Calculated properties

* Fe₇Co₄Si₅ (Amm2): PBE volume 11 Å³ per atom
* Li4CdO3 (R-3m): r²SCAN volume 9 Å³ per atom